MnPd₂Cu (space group P4/mmm) was studied in r2SCAN + spin-orbit coupling, where its orbital moment μ_L of Mn for spins parallel to the c axis equals 0.012 μ_B, its m_orb(Mn) for M ∥ a equals 0.011 μ_B and its m_orb(Pd) for M ∥ a equals 0.009 μ_B.
RbCr(SeO4)2 (space group P-3) was studied in r2SCAN + spin-orbit coupling, where its m_orb(Cr) for M ∥ [−0.05 0.06 1] equals -0.028 μ_B and its m_orb(Cr) for M ∥ [1 0.03 0.03] equals -0.027 μ_B.
RhPd₅ (space group P4/mmm) was studied in r2SCAN + spin-orbit coupling, where its orbital moment μ_L of Rh for spins parallel to the c axis equals 0.105 μ_B and its m_orb(Rh) for M ∥ [110] equals 0.103 μ_B.
MnAu (space group P4/mmm) was studied in r2SCAN + spin-orbit coupling, where its orbital moment μ_L of Mn for spins parallel to the c axis equals 0.011 μ_B and its m_orb(Mn) for M ∥ a equals -0.008 μ_B.
FeCoNiIr (space group Pmmm) was studied in r2SCAN + spin-orbit coupling, where its orbital moment μ_L of Ni for spins parallel to the c axis equals 0.031 μ_B and its orbital moment μ_L of Ir for spins parallel to the c axis equals 0.080 μ_B.
Sc₂CoInC (space group P4/mmm) was studied in r2SCAN + spin-orbit coupling, where its orbital moment μ_L of Sc for spins parallel to the c axis equals 0.006 μ_B.
Within r2SCAN + spin-orbit coupling, Ni2Ir (space group C2/m) is found to have a m_orb(Ir) for M ∥ [1 0 0.64] of 0.105 μ_B and a m_orb(Ir) for M ∥ [−0.11 0 1] of 0.112 μ_B.
Within r2SCAN + spin-orbit coupling, Pd₂NiAl (space group Fmmm) is found to have an orbital moment μ_L of Ni for spins parallel to the c axis of 0.062 μ_B.
Within r2SCAN + spin-orbit coupling, MoNi₅Pt₆ (space group Cmmm) is found to have a m_orb(Mo) for M ∥ b of -0.029 μ_B and a m_orb(Mo) for M ∥ a of -0.024 μ_B.
Fe₈Co₂Ga (space group C2/m) was studied in r2SCAN + spin-orbit coupling, where its m_orb(Co) for M ∥ [1 0 0.85] equals 0.072 μ_B.
Within r2SCAN + spin-orbit coupling, Fe2Pd3Cu (space group P4/mmm) is found to have an orbital moment μ_L of Fe for spins parallel to the c axis of 0.067 μ_B and a m_orb(Fe) for M ∥ a of 0.055 μ_B.
Within r2SCAN + spin-orbit coupling, CsMnThS₃ (space group Cmcm) is found to have a m_orb(Mn) for M ∥ b of 0.045 μ_B, a m_orb(Th) for M ∥ b of -0.060 μ_B, an orbital moment μ_L of Mn for spins parallel to the c axis of 0.012 μ_B and an orbital moment μ_L of Th for spins parallel to the c axis of -0.026 μ_B.